formula, symmetry, method, result, experiment
W2Ir9Pd, "P4/mmm, tetragonal", r²SCAN, W 5d partial density of states at the Fermi level per eV per W atom 0.30; Ir 5d partial density of states at the Fermi level per eV per Ir atom 0.55; Pd 4d partial density of states at the Fermi level per eV per Pd atom 0.59, -
δ-Y2S3, P21/m, r2SCAN shifted to the HSE06 gap, long-wavelength refractive index 2.42; ion-clamped dielectric constant 5.87; 589 nm refractive index 2.56; long-wavelength Δn 0.026; refractive-index anisotropy at 589 nm 0.040; direct absorption onset at α = 1 μm⁻¹ 3.10 eV, "refractive index 2.61 (at 589 nm, only one index listed)"
V6IrPt, Pm-3, r²SCAN, single-crystal elastic constant C11 457 GPa; single-crystal elastic constant C12 141 GPa; single-crystal elastic constant C44 101 GPa, -
CaPdCuGa, "R3m, rhombohedral", r²SCAN, average Bader charge of Ca 1.42 e; average Bader charge of Pd -1.08 e; average Bader charge of Cu -0.38 e; average Bader charge of Ga 0.04 e, -
LaRh3Ga2, "P6/mmm, hexagonal", r²SCAN, average Bader charge of La 1.60 e; average Bader charge of Rh -0.76 e; average Bader charge of Ga 0.33 e, -
Ba2LaTaO6, "P21/c, monoclinic", r²SCAN, La NQCC (absolute value) 24.2 MHz; highest-frequency La NQR line 4.94 MHz; principal component of the electric field gradient at the tantalum site -1.97 ×10²¹ V/m²; EFG asymmetry (Ta) 0.81; Ta NQCC (absolute value) 151 MHz; highest-frequency Ta NQR line 30.1 MHz, -
Sr2NiTeO6, "P21/c, monoclinic", r2SCAN+U, average Bader charge of Sr 1.64 e; average Bader charge of Ni 1.40 e; average Bader charge of Te 3.42 e; average Bader charge of O -1.35 e, -
TlCaHfF7, "Cmcm, orthorhombic", r²SCAN, n-type DOS effective mass 1.8 m0; effective conduction band density of states (300 K) 6.1e+19 cm^-3; energy separation to the next conduction band 0.67 eV; mh 6.6 m0; hole density-of-states effective mass 8.0 m0; effective valence band density of states (300 K) 5.7e+20 cm^-3, -
ZnNi9O10, "P-1, triclinic", r2SCAN+U, single-crystal elastic constant C44 98.5 GPa; single-crystal elastic constant C55 106 GPa; single-crystal elastic constant C66 110 GPa; single-crystal elastic constant C14 -5.2 GPa; single-crystal elastic constant C15 -8.6 GPa; single-crystal elastic constant C16 12.0 GPa, -
LiAgAl2Se4, I-4, r²SCAN, band gap pressure coefficient 85.6 meV/GPa; calculated dE_g/d ln V -4.15 eV; calculated derivative of the smallest direct gap with respect to ln V -4.15 eV; bulk modulus B 48.5 GPa, -
RbKGeSe3, P-1, HSE, calculated band-gap energy 2.54 eV, -
RbAl(SeO4)2, "P-3m1, trigonal", r²SCAN, mass density 3.46 g cm⁻³, -
Pa2GeSbH2, P-3m1, r²SCAN, net magnetization 0.00 μB/atom, -
Nb3W4Mo, P4/mmm, r²SCAN, DOS at EF with SOC 0.46 per eV per atom, -
Ti5Ru6Al, Immm, r²SCAN, bulk elastic modulus 230 GPa, -
ScZrGa, "I4mm, tetragonal", r²SCAN, worst-axis resistivity scaling figure of merit ρ0 × λ 31.8 ×10⁻¹⁶ Ω m², -